[HSE06 hybrid DFT] triclinic NiCu5Pt (space group P1, No. 1): theoretical band gap = 0.00 eV
[HLE17] monoclinic ordered VW0.5Mo0.5Si4 (space group P2/m, No. 10): density of states within about 0.4 eV of the Fermi level = 0.358 states/eV per atom
[HSE06+D3(BJ)] AgSeO3 (space group P-1), sheet, 1 layer: theoretical band gap = 1.15 eV
[DFT-LDA] monoclinic ordered Mg0.5Hg0.5Cu4P2 (space group C2/m, No. 12) (remark: doubtful: it includes the strain energy of another functional's geometry): energy of formation = -0.04 eV per atom
[r2SCAN meta-GGA] LiEuH3 (space group Pm-3m): density of states within about 0.4 eV of the Fermi level = 0.840 states/eV per atom, spin polarisation near the Fermi level = 99.97 %, largest spin moment on one atom = 6.837 μB
[vdW-DF3-opt1] Cu2InAlS4 (space group I-42m), (100) surface, 13.5 Å film: electron affinity = 4.26 eV
[GGA-PBEsol] WTa3Se8, ultrathin sheet: density of states within about 0.4 eV of the Fermi level = 0.479 states/eV per atom
[GGA-PBEsol] tetragonal Ga5CuTi4(1 1 0) surface (space group P4/m, No. 83), film 17.5 angstroms in thickness: work function = 3.73 eV
[DFT-LDA] Ca2Ga3Al (space group Cm), (010) surface, 6.7 Å film (remark: doubtful): density of states within about 0.2 eV of the Fermi level = 0.568 states/eV per atom
[GGA-PBEsol] L21 Ru2TiGe: volume = 13.6 Å³ per atom
[GGA-PBEsol] monoclinic K2H2FeOF5 (space group C2/c, No. 15), neutral interstitial O, 44 atoms per supercell: net spin moment of the cell = 20 μB, largest spin moment on one atom = 4.003 μB
[optB86b-vdW] orthorhombic Ta6BaO16 (space group Amm2, No. 38), Ru-for-Ta substitution (site 4 of 4), 16.7% Ru doping (remark: doubtful: the moment doesn't fit the electron count, so bands are partly filled on this k-mesh): net spin moment of the cell = 1.399 μB, largest spin moment on one atom = 0.843 μB
[HSE06 hybrid DFT] hexagonal CaSrGe(10-10) surface (space group P-62m, No. 189), film 6.9 angstroms in thickness (remark: doubtful): work function = 2.57 eV
[r2SCAN meta-GGA] orthorhombic Au2Y7Te2 (space group Imm2, No. 44), neutral missing Y atom (next to 3 Te), 33-atom supercell, elemental reference states: defect formation energy = 2.21 eV
[MACE-MPA-0 (machine-learned potential)] triclinic Cr5TlSe8 (space group P-1, No. 2), vanadium-for-Cr substitution (site 1 of 3), 1/10 substitution: substitution energy = -0.39 eV
[DFT-LDA] trigonal PbLiRbCl6(11-20) surface (space group P312, No. 149), film 6.6 angstroms in thickness: electron affinity = 5.67 eV
[r2SCAN+rVV10] Zn2CrAl3O8 (space group R-3m), neutral Al vacancy, 28-atom cell: net spin moment of the cell = 3 μB, largest spin moment on one atom = 1.631 μB
[r2SCAN+D3(BJ)] monoclinic ordered Hf0.4Zr0.4Ti0.2Se2 (space group Cm, No. 8), ultrathin sheet, layer count 1: electron affinity = 5.34 eV
[r2SCAN meta-GGA] tetragonal Bi2SnMg(1 1 0) surface (space group I-42d, No. 122), film 9.5 angstroms in thickness: surface energy = 0.40 J/m²
[HSE06 hybrid DFT] Fe2PtNi (space group I4/mmm), Ru substituting for Fe, 1 in 16 (remark: doubtful: it includes the strain energy of another functional's geometry): substitution energy = 0.28 eV
[HSE06 hybrid DFT] tetragonal HgNa2Se2(1 0 0) surface (space group I4/mmm, No. 139), film 10.6 angstroms in thickness: theoretical band gap = 1.15 eV
[HSE06 hybrid DFT] rhombohedral SnTi2N(11-20) surface (space group R3m, No. 160), film 4.6 angstroms in thickness: theoretical band gap = 0.00 eV
[HSE06 hybrid DFT] hexagonal Al3CuMg3Ge2(10-10) surface (space group P-62m, No. 189), film 17.4 angstroms in thickness: theoretical band gap = 0.00 eV
[DFT-LDA] Mg2HfO4 (space group C2/m), (100) surface, 10.6 Å film (remark: doubtful: it includes the strain energy of another functional's geometry): surface energy = 0.94 J/m²